compound; symmetry; case; functional; remark; result
Bi2Sb2Se3Te3; No. 12; v_Te⁰ (6-fold site), calculated in a cell of 30 atoms; HSE06+D3(BJ); -; theoretical occupied-unoccupied gap 0.116 eV
CsRbInBiI6; No. 216; -; B3PW91; doubtful: it includes the strain energy of another functional's geometry; ΔE_mix vs. Fm-3m Cs2InBiI6 and Fm-3m Rb2InBiI6 -0.055 meV per atom
Fe3Pt4Ni2; No. 12; (100) surface, t_film = 7.8 Å; r2SCAN; -; specific surface energy 2.14 J/m²
CrSeI; P21/m; S substituting for Se, 1 in 8; vdW-DF-cx+U; -; "net spin magnetisation per cell 24 Bohr magnetons; largest local spin magnetic moment μ_spin 3.353 Bohr magnetons"